First-principles data

PBEsol+D3(BJ) run on Cd2Sn2As2BiSb (C2, monoclinic) (remark: doubtful: it includes the strain energy of another functional's geometry) finished: energy of mixing from CdSnAsSb and CdSnAsBi in the I212121 structure = 0.464 meV/atom
rVV10 run on HfSnSe2Te2 (P-3m1), -3.6% uniaxial strain along [0001] (remark: without LO-TO splitting) finished: top optical phonon = 220 cm⁻¹
DFT-r2SCAN run on Ti2NiAg (Fm-3m, cubic) finished: energy of formation = 0.03 eV per atom
PET-OMAD-S+D3(BJ) (machine-learned potential) run on Rb2NaInI4 (P2/m, monoclinic), biaxial ε_∥ = -1.5%, (100) plane finished: volume = 39.0 Å³ per atom
DFT-PBEsol run on GaAl2N3 (I4/mmm, tetragonal), biaxial ε_∥ = +0.8%, (001) plane finished: energy relative to the unstrained cell = 1.474 meV/atom, mean in-plane stress, positive in tension = 3.440 GPa
PBEsol+D3 run on I3F (Cmc21, orthorhombic) finished: volume = 33.2 Å³ per atom
DFT (LDA) run on MgTlP (P4/nmm) (remark: without LO-TO splitting) finished: top optical phonon = 311 cm⁻¹
GLLB-SC run on ordered Ga0.5Al0.5N (P4/mmm, tetragonal), uniaxial ε_[100] = +3%, ε_⊥ = 0 finished: calculated smallest direct gap = 2.806 eV
PBEsol+D3(BJ) run on spinel CdIn2O4 (Fd-3m) finished: calculated smallest direct gap = 1.018 eV
SG4 run on ScSi2TaO8 (I-4m2, tetragonal) finished: hole mass (harmonic mean over directions) = 2.521 m_e
PBEsol0 run on silicon(IV) oxide (I-42d, tetragonal) finished: calculated band gap = 8.46 eV [expt.: SiO2 (amorphous, fused silica): band gap = 9.0 eV (298 K)]
DFT-HSE06 run on BaTiP2 (R-3m, rhombohedral) finished: volume = 22.5 Å³ per atom